DFT results

ωB97X-D3(BJ) run on gas-phase protolysis Mo((CH3)3CN)2(N(CH3)2)2 + N2H4 → Mo((CH3)3CN)2(N(CH3)2)(NH2NH) + HN(CH3)2 finished: Mo-N distance (reacting bond in the first reactant) = 1.96 Å, Mo-N Mayer bond order (reacting bond in the first reactant) = 0.81, Hirshfeld charge on the Mo in the first reactant = 0.76 e, H-N distance (reacting bond in the second reactant) = 1.02 Å, H-N Mayer bond order (reacting bond in the second reactant) = 0.99